Calculated properties

Cu₄AgCa (No. 216), point defect Na_Ca, 1 in every 4 substituted by LDA => DOS near EF (about ±0.4 eV) 0.349 states/eV per atom
ReMo₂Se₆ (No. 8), 2D sheet, layer number N = 1 by HSE06+D3(BJ) => computed electronic band gap 0.0 eV